GGA-PBEsol gives CaCu2GeS4 (space group I-42m) an elastic Debye temperature of 249.8 K.
GGA-PBEsol gives Mn2Fe2Co2SnSi (space group P-4m2) a density of states within about 0.4 eV of the Fermi level of 1.066 states/eV per atom, a spin polarisation near the Fermi level of 9.68 %, a largest spin moment on one atom of 2.686 μB and an energy of mixing from Mn4Co2SnSi and Fe4Co2SnSi in the P-4m2 structure of 72.27 meV/atom.